An O atom (bonded to 3 Ga; 2.97 Å from the defect) at an O vacancy holding one H (charge +1; as H on metal; the missing O was bonded to 1 In and 2 Ga; nearest metals Ga at 1.5 Å, Ga at 2.0 Å, In at 2.5 Å, In at 3.2 Å and Ga at 3.6 Å) in amorphous InGaZnO4 (cooled at 3 K/ps) was studied in HSE06 on r²SCAN geometries (remark: such values missed their lab check; a learned potential made the glass; includes a lasting rearrangement of the glass), where its C_Q(¹⁷O) equals 6.40 MHz.